DFT results

## Ca₃Y₂Si₃O₁₂ in Ia3̄d
DFT (r2SCAN) results
shortest Si–O distance: 1.65 angstrom
shortest Y–O distance: 2.23 angstrom
shortest Ca–O distance: 2.45 angstrom

## Fr2MnBr6 in Fm-3m
r²SCAN+U+rVV10 results
enthalpy of formation: -1.3 eV per atom

## MgTa₅C₆ in C2/m
DFT (r2SCAN) results
number of 5d electrons per tantalum atom in filled states: 3.7
number of 2p electrons per carbon atom in filled states: 3.5
E_F-referenced center of mass of the occupied C 2p partial DOS: -4.24 eV

## Sr₂Ir₃In₅ in Cmc2₁, 193Ir Mössbauer parameters
DFT (r2SCAN) results
mean isomer shift δ with respect to metallic iridium: 0.34 mm/s

## La2N2Te in C2/c
DFT (r2SCAN) results
C46: -11.9 GPa

## Na₂SrCdAs₂ in Pmc2₁
r²SCAN+rVV10 shifted to the HSE06 gap results
refractive index n (λ → ∞): 3.07
high-frequency dielectric constant ε_∞: 9.45
n(589 nm): 3.57
long-wavelength birefringence: 0.081
Δn(589 nm): 0.225
energy at which direct absorption first reaches 1 per micrometre: 0.84 eV

## RbNa₂NpCl₆ in R3
r²SCAN+rVV10 results
average volume per atom: 29 Å³/atom

## Sr₄Sn₂Se₉ in Pbam
r²SCAN+rVV10 results
number of 5s electrons per tin atom in filled states: 1.3
occupied Sn 5s band center relative to the valence band maximum: -7.78 eV
number of 5p electrons per tin atom in filled states: 2.0
number of 4p electrons per selenium atom in filled states: 4.9
occupied Se 4p band center relative to the valence band maximum: -2.02 eV